Calculated properties

* α-cristobalite SiO2(101) with 4.9 NH2 per nm², band of the scissor of NH2 bonded to Hf and Si (mixed with the scissor of NH2 bonded to Si; 2 modes per cell) at the reacting site after the step N-H* + HfCl4 → N-HfCl3* + HCl, 1.6 nm² cell: r2SCAN+rVV10 (remark: one of several forms of this termination; the product may have lower forms) contribution of the assigned motion to the band 78 %